Calculated properties

Formula; Space group; Theory; Debye temperature derived from elastic moduli [K]
CsIrTe2; R-3m; PBEsol; 197.5